DFT results

compound & symmetry & case & theory & result \\
\hline
triclinic Ti$_{8}$SnSi$_{15}$O$_{48}$ & P1 & - & r2SCAN & G-modulus 65 GPa; E 163 GPa \\
Ca2As7I & P213 & - & HSE06 & theoretical minimum direct band gap 1.92 eV \\
triclinic Sn$_{7}$Nb$_{12}$O$_{44}$ & P$\bar{1}$ & - & PBE0 & net spin moment 0.0 μB per atom \\
monoclinic Au$_{3}$Ge$_{2}$P$_{4}$(100) surface & C2/c & slab: large & RPBE & H adsorption energy (RPBE) -0.37 eV; Cl adsorption energy (RPBE) -1.00 eV; RPBE adsorption energy difference E$_{ads}$(H) − E$_{ads}$(Cl) 0.63 eV \\